[r2SCAN+rVV10] Y7RuBr12 (space group R-3, rhombohedral): site moments (Ru) = -0.10 μB
[r2SCAN+rVV10] CuC10N2H6I4Br2 (space group P-1): site moments (Cu) = 0.53 μB, site moments (N) = 0.05 μB, site moments (Br) = 0.10 μB
[r2SCAN meta-GGA] HfNi5Pt6 (space group Cmmm, orthorhombic): site moments (Hf) = -0.07 μB
[r2SCAN+U] KSrVF6 (space group P-31c): site moments (V) = 1.55 μB
[r2SCAN+rVV10] K4Ce3PaS8 (space group R-3m, rhombohedral): site moments (Ce) = 1.06 μB, site moments (Pa) = 1.14 μB
[r2SCAN meta-GGA] Zr3Fe3CuGe2 (space group P-62m, hexagonal): site moments (Zr) = -0.22 μB, site moments (Fe) = 2.90 μB, site moments (Cu) = 0.03 μB
[r2SCAN+U] Ca2MnRhO6 (space group C2/m, monoclinic): site moments (Mn) = 2.60 μB, site moments (Rh) = 0.47 μB
[r2SCAN+rVV10] Cs2PaI8 (space group C2/m, monoclinic): site moments (Pa) = 0.10 μB
[r2SCAN meta-GGA] CoNi8Ir2 (space group C2/m): site moments (Co) = 2.09 μB, site moments (Ir) = 0.57 μB
[r2SCAN meta-GGA] HfZr2Sb3 (space group Cmcm): site moments (Hf) = 0.03 μB, site moments (Zr) = 0.04 μB
[r2SCAN meta-GGA] RhPt3 (space group I4/mmm): site moments (Rh) = 0.98 μB
[r2SCAN meta-GGA] Ca8InGa2 (space group C2/m): site moments (In) = -0.08 μB
[r2SCAN+rVV10] Tl2HgNpCl6 (space group R3, rhombohedral): site moments (Np) = 2.86 μB
[r2SCAN meta-GGA] UCo4Sn (space group F-43m, cubic): site moments (U) = -2.06 μB, site moments (Co) = 1.71 μB, site moments (Sn) = 0.09 μB
[r2SCAN meta-GGA] Ca2RhO4 (space group Pbam): site moments (Rh) = 0.53 μB
[r2SCAN meta-GGA] Mn2Pd9Bi (space group P4/mmm, tetragonal): site moments (Mn) = 4.19 μB
[r2SCAN meta-GGA] Ce2SbO2 (space group I4/mmm, tetragonal): site moments (Ce) = 0.70 μB
[r2SCAN+rVV10] PuCl6 (space group R-3): site moments (Pu) = 2.73 μB, site moments (Cl) = -0.14 μB
[r2SCAN meta-GGA] Zr6Co5Ni (space group Immm): site moments (Ni) = -0.57 μB
[r2SCAN meta-GGA] GdLu7O12 (space group I212121, orthorhombic): site moments (Gd) = 6.84 μB
[r2SCAN meta-GGA] MgPd14Pt (space group P4/mmm): site moments (Pt) = 0.41 μB
[r2SCAN meta-GGA] Fe4RhPd5 (space group C2/m, monoclinic): site moments (Rh) = 0.96 μB
[r2SCAN meta-GGA] La4ScMg (space group P4/mmm, tetragonal): site moments (Sc) = 0.73 μB, site moments (Mg) = 0.11 μB
[r2SCAN+rVV10] NaAg2PuCl6 (space group R-3, rhombohedral): site moments (Pu) = 4.71 μB